Simulation summary

Pb2Bi2Po2S3 (P-3m1) by HSE06 with spin-orbit coupling → SOC-included electronic gap at the HSE06 level 0.00 eV, signed inversion gap at the HSE06 level (positive if normal, negative if inverted) -0.58 eV
kesterite Ag₂SnTe₄Zn by HSE06 with spin-orbit coupling → SOC-included electronic gap at the HSE06 level 0.65 eV, signed inversion gap at the HSE06 level (positive if normal, negative if inverted) 0.65 eV